Calculated properties

Formula, Space group, System, Theory, Remark, Result
anti-Ruddlesden-Popper Ca4Sb2O, I4/mmm, -, LDA, -, m_h* (harmonic average over directions) 0.244 m0
Li3AgCl3Br, I4mm, -, PBE, -, m_h* (harmonic average over directions) 1.375 m0; G_H 10.06 GPa; Young's modulus E in the Hill approximation 26.77 GPa; elastic stiffness coefficient c11 42.94 GPa; elastic stiffness coefficient c12 27.85 GPa
PbV2O6, C2/m, "ultrathin sheet, 1L nanosheet", rev-vdW-DF2, -, m_h* (harmonic average over directions) 3.290 m0
ScAlO3, R-3, -, LDA, doubtful, m_h* (harmonic average over directions) 2.286 m0
Cs2SnBr3I3, Fmm2, -, PBE, doubtful, m_h* (harmonic average over directions) 0.883 m0
SnCSi22, P1, -, PBE, doubtful, m_h* (harmonic average over directions) 0.250 m0
WSSe, P-3m1, "sheet, 4 layers", LDA, -, m_h* (harmonic average over directions) 0.645 m0
Ga6Sb4AsP, Cm, -, r2SCAN+D3(BJ)-ATM, -, m_h* (harmonic average over directions) 0.080 m0
Sr3CaPb2Ti2O12, P-4, -, PBEsol+U, doubtful, m_h* (harmonic average over directions) 2.885 m0
In2O3, Pbcn, -, PBE, doubtful, m_h* (harmonic average over directions) 2.232 m0
SnSSe, P3m1, -, LAK, -, m_h* (harmonic average over directions) 0.778 m0
AuGaGeTe4, I-4, -, PBE, doubtful: the gap is so narrow that the bands may be inverted, m_h* (harmonic average over directions) 0.070 m0
berlinite AlPO4, -, -, revPBE+D3(BJ), doubtful, m_h* (harmonic average over directions) 3.866 m0
Al2In4P2As3Sb, P1, -, PBEsol+D3, -, m_h* (harmonic average over directions) 0.136 m0; formation energy referenced to the Cm phases of Al6P2As3Sb and In6P2As3Sb -7.046 meV per atom
In2SeS, Pmn21, -, PBEsol, -, m_h* (harmonic average over directions) 0.294 m0; G_H 19.51 GPa; Young's modulus E in the Hill approximation 48.64 GPa; ω_max(Γ) of the simulation cell 295.8 1/cm; formation energy referenced to the Pnnm phases of InS and InSe 6.350 meV per atom; VRH Poisson's ratio 0.247
NaLiTaNbO6, R3, -, AM05, -, m_h* (harmonic average over directions) 2.658 m0; formation energy referenced to the R3 phases of NaLiNb2O6 and NaLiTa2O6 1.713 meV per atom
InGaS3, Cc, -, PBE+D3(BJ), doubtful, m_h* (harmonic average over directions) 0.809 m0
Cd4ZnSe3S2, Cm, -, PBEsol, -, m_h* (harmonic average over directions) 0.203 m0; formation energy referenced to the Cm phases of Cd4ZnS5 and Cd4ZnSe5 7.584 meV per atom
Ga2TeSe, P63mc, "ultrathin sheet, 2L", PBE+D3, -, m_h* (harmonic average over directions) 0.201 m0
SrPbHfTiO6, Pmmm, -, PBEsol, -, m_h* (harmonic average over directions) 0.488 m0
SnSiO4, Fmmm, -, TPSS, doubtful, m_h* (harmonic average over directions) 1.585 m0
AlInI6O18, P3, -, PBE, -, m_h* (harmonic average over directions) 2.916 m0; formation energy referenced to the P63 phases of AlI3O9 and InI3O9 0.248 meV per atom
InAl3P2Sb2, Pmm2, -, PBE, -, m_h* (harmonic average over directions) 0.171 m0; G_H 32.68 GPa; Young's modulus E in the Hill approximation 82.63 GPa; ω_max(Γ) of the simulation cell 363.2 1/cm; VRH Poisson's ratio 0.264; H_V (empirical estimate) 4.935 GPa
WMoO6, Pm, "ultrathin sheet, 1L nanosheet", rev-vdW-DF2, -, m_h* (harmonic average over directions) 1.201 m0
Li6VBr7Cl, I4mm, -, LDA, doubtful, m_h* (harmonic average over directions) 4.219 m0
KRb2Bi, F-43m, -, LDA, -, m_h* (harmonic average over directions) 0.707 m0; G_H 7.71 GPa; Young's modulus E in the Hill approximation 19.58 GPa; ω_max(Γ) of the simulation cell 104.2 1/cm; VRH Poisson's ratio 0.269
In2ScGaO6, R3, -, PW91, doubtful, m_h* (harmonic average over directions) 1.910 m0
Mg4H2O5, P-3m1, -, PBE+D3(BJ), -, m_h* (harmonic average over directions) 1.074 m0
H4SnN2F2, C2/m, "ultrathin sheet, 1L nanosheet", r2SCAN, doubtful, m_h* (harmonic average over directions) 0.844 m0
WMoTe4, Pmma, -, rev-vdW-DF2, doubtful, m_h* (harmonic average over directions) 1.564 m0
InGaAlP3, Cm, -, PBE, -, m_h* (harmonic average over directions) 0.238 m0; G_H 42.03 GPa; Young's modulus E in the Hill approximation 105.7 GPa; VRH Poisson's ratio 0.257; H_V (empirical estimate) 6.347 GPa
In2Ga2AlAs2P3, Cm, -, PBEsol+D3(BJ), -, m_h* (harmonic average over directions) 0.157 m0